We ran DFT-r2SCAN on an O atom (bonded to 3 In and 1 Zn; 3.90 Å from the defect) at an O vacancy (charge +2; the missing O was bonded to 2 In, 1 Ga and 1 Zn; nearest metals Zn at 1.9 Å, Ga at 2.0 Å, In at 2.3 Å, In at 3.1 Å and In at 3.6 Å) in low-density a-InGaZnO$_4$ model with ρ = 5.24 g·cm⁻³ (remark: not checked against measurements; a learned potential made the glass; includes a lasting rearrangement of the glass; without the cell's charged background, about 0.2 eV higher per unit of positive charge; with the core hole its sign may differ) and found that its ΔE$_B$(O 1s, initial state) with respect to the pristine-film O average is 0.15 eV and its initial-state O 1s core-level shift (CLS) from the same atom's binding energy in the pristine structure is -0.07 eV.